Calculations on a V(Ge) center in argutite (germanium(IV) oxide) (charge -1, spin 1/2, about Cs symmetry, nucleus: O with 2 Ge at 1.76 to 1.77 Å, 2.24 Å from the atom with the most spin, mean of 2 alike) with r2SCAN on HSE06 geometries (remark: the state is in doubt) yield an electric quadrupole interaction constant eQV_zz/h of O-17 of -6.66 MHz and a local spin population from Voronoi analysis of 0.055 electrons.
With ωB97M-V//ωB97X-D3(BJ), we obtain for the gas-phase dissociative ionization e⁻ + ScCl2(NCO) → ScCl2⁺ + NCO + 2 e⁻ (remark: not checked against measurements) a thermodynamic energy threshold E_thr at 0 K of 12.30 eV.
With HSE06 on r2SCAN geometries, we obtain for InAs (F-43m) with Cd on 6.25% of the In sites (1.1×10²¹ cm⁻³) (periodic array of neutral dopants, at the undoped r2SCAN+rVV10 lattice, no spin-orbit coupling) (remark: not checked against measurements) an E_VBM − E_F of 0.281 eV and a CBM position above E_F of 0.654 eV.
With optB88-vdW//r2SCAN+rVV10, we obtain for the reaction Si-H* + Si2Cl6 → Si-Cl* + SiH(SiCl3)Cl2 on Si(100)-2×1:H, with a single H on every dimer atom (slab cell with a surface area of 1.18 nm²) (remark: not checked against measurements) an energy of the adsorbed products relative to the separated reactants of -0.56 eV, a ΔE_rxn (separated reactants → separated products) of -0.04 eV and a desorption energy of the gaseous by-product of 0.52 eV.
Calculations on SiH2Br adsorbed on Mo(111) with r2SCAN+rVV10//rev-vdW-DF2 (remark: the same calculation in rev-vdW-DF2 missed its lab check; some starts fell apart, so it may be short-lived) yield a formation energy referenced to gas-phase SiH₄, HBr and H₂ of -3.21 eV.
Calculations on wurtzite AlN co-doped with Zn (16.7% of cation sites) and Hf (16.7% of cation sites) (fully relaxed, single Al₃₂Zn₈Hf₈N₄₈ SQS) with r2SCAN+rVV10 yield a V per cation of 22.60 Å3, a c/a lattice parameter ratio of 1.573 and a u_avg (wurtzite internal parameter) of 0.3868.
With RPBE//r2SCAN+rVV10, we obtain for a neutral N atom on Si's site in H-terminated Si(001)-(2×1) (lateral cell size 2.36 nm²) (remark: r2SCAN+rVV10 missed its lab check; includes a rearrangement of the surface; the dopant has lost some of that site's bonds) a segregation energy from the ninth atomic layer to the second atomic layer (negative if favourable) of -0.80 eV.
Calculations on Pd_4 on clean α-Al₂O₃(0001) (most stable cluster geometry obtained, surface reaction not included) with r2SCAN+rVV10 (remark: this method missed its lab check; the flat form isn't level) yield an energy released per atom when isolated adatoms aggregate into the cluster (positive if exothermic) of 0.95 eV, an energy to remove one atom from the cluster as an isolated adatom of 1.74 eV, an E_b/n relative to isolated gas-phase atoms (positive = bound) of 2.79 eV and a dissociation energy into adsorbed 2-atom and 2-atom clusters of 2.41 eV.
Calculations on scandium-doped R3m InGaZnO₄ with a dopant concentration of 3.1×10²¹ cm⁻³ (25% of the zinc sites) (periodically doped crystal, Ga and Zn segregated by layer, neutral dopants, cell held at the pristine r2SCAN size and shape, no spin-orbit interaction) with LAK on r2SCAN geometries (remark: not checked against measurements) yield a band velocity at the Fermi surface normalized to the undoped band's (corrected for the dopant array's band folding) of 1, a band-unfolding weight on the Fermi surface of 97 %, a Sc character of the band at the Fermi surface of 1.4 % and a fraction of the band on the replaced host atom prior to doping, at the Fermi surface of 2.0 %.
Calculations on an Y(Ga) center in corundum-type gallium sesquioxide (defect charge q = 0, n_def = 1 × 10^20 cm^-3, orientation-averaged) with r2SCAN + T-matrix and Boltzmann transport (remark: this method missed its lab check) yield a lattice thermal conductivity at 300 K with defect scattering from the mass difference only of 16.2 W m⁻¹ K⁻¹ and a LTC at 300 K with the defect modelled solely by changes in interatomic force constants of 14.6 W m⁻¹ K⁻¹.
Calculations on SiCl₂CH₂CHCH₂* dissociation to SiClCH₂CHCH₂* + Cl* on Si-terminated IrSi(011) (cell axes ordered b < a < c) with rev-vdW-DF2 (remark: this method missed its lab check; no saddle was found on the path; the top lies below the separated reactants or products) yield a top of the proposed energy profile, referenced to the adsorbed reactant of -0.01 eV.
Calculations on one NH3 molecule in amorphous SiCN:H with a hydrogen content of 21 at.% (simulation cell Si₄₆N₃₂C₂₆H₂₈) (bottleneck site of one cell, centred 1.05 Å from the nearest atom of the original gas-free glass, encircled by 7 Si, 5 C and 2 N ring atoms, nearest contact hydrogen to hydrogen at 1.61 Å) with r2SCAN+rVV10 (remark: not checked against measurements; the glass is a bond-switching model; for the intact gas, which may also react with the glass; one of the path's saddles is unconfirmed, so the barrier may be too low; a lower path may be missing) yield an activation energy for permeation, from the gas phase to the top of the easiest path through the glass of 2.52 eV, a migration energy E_m (deepest site to the peak of the lowest-barrier path across the glass) of 3.19 eV and a zero-point energy correction to the permeation barrier of 0.15 eV.
Calculations on gaseous TiCl2(NMe2)2⁺ (doublet, cation of: dichlorobis(dimethylamido)titanium) with ωB97X-D3(BJ) yield a Ti Hirshfeld charge of 0.52 e, a per-atom Cl Hirshfeld charge of -0.09 e, a minimum Hirshfeld fragment charge q(NMe₂) of one dimethylamido ligand of 0.25 e, a highest sum of Hirshfeld atomic charges within one dimethylamido ligand of 0.40 e, a Hirshfeld atomic spin population of titanium of -0.21 and a Hirshfeld spin density on each chlorine atom of 0.01.
Calculations on anion-substituted rock-salt AlN with O on 12.5% of the anion sublattice and compensating vacancies on 4.17% of the cation sublattice (unstrained Al₄₆N₄₂O₆ supercell) with r2SCAN+rVV10 yield a V per cation of 16.30 Å3.
With HSE06, we obtain for hydrogen interstitial close to the amorphous HfO₂/amorphous InGa₃Zn₂O₈ interface (z = 0.9 Å into a-InGa₃Zn₂O₈ (z = 0 at interface 2), nearest bonded atoms 1 O at q = +1, 1 Hf and 2 Zn at q = -1) (remark: one site in one model; one charge is only metastable; the glass itself may hold the carrier; this method missed its lab check) an E(+1/-1) − E_V, with E_V of amorphous InGa₃Zn₂O₈ of 3.53 eV, a thermodynamic transition level (+1/-1), energy below the conduction band minimum of amorphous InGa₃Zn₂O₈ of -0.67 eV, an E(+1/-1) − E_V, with E_V of amorphous HfO₂ of 3.44 eV and a thermodynamic transition level (+1/-1), energy below the conduction band minimum of amorphous HfO₂ of 2.11 eV.
With RPBE, we obtain for Cl at the coincidence interface of Ir(111) with N-terminated wurtzite AlN(000-1) (one solute atom per 0.77 nm², matched at 4:3 surface cells, rotated by 30°, AlN strained by 1% and 1%) (remark: the same calculation in r2SCAN missed its lab check; an idealized interface, with no sites tried inside the AlN) a Rice-Wang change in cleavage work per impurity atom (negative when embrittling), impurity left on the Ir side of the cleaved interface of -4.22 eV.
With r2SCAN, we obtain for an In atom (with a share of the trapped electrons; neighbours O at 2.11, 2.18, 2.20, 2.26 and 2.26 Å; nearest metal In at 2.87 Å; 1.86 Å from the defect) at an O vacancy (charge 0; the missing O was bonded to 3 In; nearest metals In at 1.7 Å, In at 1.9 Å, In at 2.3 Å, In at 3.1 Å and Ga at 3.3 Å) in a-InGaZnO (In:Ga:Zn = 2:1:1) (remark: such values missed their lab check, which had only other elements; a learned potential made the glass) a QCC C_Q for In-115 of -172 MHz and an asymmetry parameter of the nuclear quadrupole interaction of 0.55.
With r2SCAN ΔSCF on HSE06 geometries, we obtain for a Hf atom (bonded to 7 O at 2.03 to 2.40 Å; 0.6 Å into the amorphous HfO2 from the interface) in a stack of HfO₂ on Al₂O₃ (both amorphous) (remark: atoms' shifts narrowly missed their lab check; one small model of the interface; the frozen core made Hf's shifts 21% too large in test molecules) a Hf 4f core-level shift with respect to the mean binding energy in the a-HfO₂ interior of 0.16 eV.
Calculations on gaseous BF3(NH3) (name: amminetrifluoroboron) with B2GP-PLYP-D3(BJ)//ωB97X-D3(BJ) (remark: not checked against measurements) yield a first vertical ionization energy of 13.42 eV and an adiabatic ionisation potential (AIP) for forming the cation as weakly bound fragments of 10.54 eV.
With PBEsol on rescaled r2SCAN geometries, we obtain for a freestanding [100]-oriented nanowire, 1.73 nm in diameter, of scandium trialuminide [Pm3̄m] (wire stoichiometry Al₄₂Sc₁₄, 56 atoms in the 1D unit cell) (remark: this method missed its lab check on elements' work functions) a workfunction ϕ of 3.79 eV.
Calculations on the gas-phase dissociative ionization e⁻ + ZnCpEt → ZnEt + Cp⁺ + 2 e⁻ with ωB97M-V//ωB97X-D3(BJ) (remark: not checked against measurements) yield a thermodynamic energy threshold E_thr at 0 K of 11.38 eV.
With rev-vdW-DF2, we obtain for solid MgNb2(C2H6O)2(OEt)12 (C2H6O has SMILES CCO) (molecular crystal, space group P-1, 1 formula unit per primitive cell, an ordered model of a disordered crystal) (remark: this method missed its lab check on differences between like compounds; this functional's sublimation energies depend on the pseudopotentials) an electronic sublimation energy (no vibrational corrections) of 175.4 kJ/mol, an enthalpy of sublimation at 298 K, estimated as the static sublimation energy minus 2RT of 170.5 kJ/mol, a negative of the intermolecular contribution to the lattice energy (−U_inter) of 200.2 kJ/mol and a ΔE_relax (isolated molecule, crystal geometry → optimized geometry) of -24.7 kJ/mol.
Calculations on the reaction Si(OH)(OtBu)3 → C12H27O4Si* + H* (by C-H scission; Si(OH)(OtBu)3 = tris(tert-butoxy)(hydroxy)silane) on bare W(110) (1.13 nm² cell) with rev-vdW-DF2//r2SCAN+rVV10 (remark: r2SCAN+rVV10 missed its lab check on barriers; crowded by its periodic images) yield an energy of the transition state with respect to the separated reactants of -1.11 eV.
Calculations on a rutile TiO₂ supercell (8 formula units) with 2 V substituting for Ti and 2 N for O (space group P1, fully optimized lattice, most stable atomic arrangement found) with r2SCAN+rVV10 (remark: not checked against measurements) yield a mean distance between vanadium and its coordinating neighbours of 1.828 Å, a length of the shortest bond to any vanadium atom of 1.650 Å, an effective coordination number of V of 4.4, a largest deviation of V from its ideal lattice site of 0.26 Å, a mean distance between titanium and its coordinating neighbours of 1.942 Å and a length of the shortest bond to any titanium atom of 1.825 Å.